With DFT (r2SCAN), we obtain for an O atom (bonded to 1 In, 2 Ga and 1 Zn at 1.87 to 2.19 Å) in amorphous-phase InGaZnO4 (quenched sample no. 6, free of defects) (remark: such values missed their lab check; a learned potential made the glass; the sign means little, as η is near 1) a ¹⁷O QCC (C_Q) of 2.13 MHz and a η (EFG) of 0.91.